Simulation summary

Task: estimate the r²SCAN+rVV10 result for Li3NbSe4 in P-43m.
Answer: E_f -1.12 eV/atom

Q: What does r²SCAN+rVV10 give for Ac1 Ge1 Ir1 in No. 129?
A: The E_f is -0.76 eV/atom.

Task: estimate the r2SCAN result for Al1 K1 Mo2 O8 in No. 164.
Answer: E_f -2.44 eV/atom

Q: What does r2SCAN give for Ge1 Nb1 Zr1 in No. 62?
A: The E_f is -0.76 eV/atom.

Q: What does r2SCAN give for K1 Na2 O4 P1 in No. 121?
A: The E_f is -2.38 eV/atom.

Q: What does r2SCAN give for Al3 Co2 Ni1 in No. 63?
A: The E_f is -0.58 eV/atom.

Q: What does PBEsol give for tetragonal CsTcO4?
A: The E_f is -1.76 eV/atom.

Task: estimate the r2SCAN result for C1 N7 Ti5 in No. 47.
Answer: E_f -1.44 eV/atom

Task: estimate the r²SCAN+U result for Ga2 Ni4 O17 Sr6 in No. 9 (spin polarisation off).
Answer: E_f -2.08 eV/atom

Q: What does r2SCAN give for Be2 Rh3 in No. 123 (spin polarisation off)?
A: The E_f is -0.49 eV/atom.

Q: What does r2SCAN give for hexagonal YGaO3 in No. 185?
A: The E_f is -2.99 eV/atom.

Q: What does PBE give for Ba3 In1 N1 in No. 221?
A: The E_f is -0.36 eV/atom.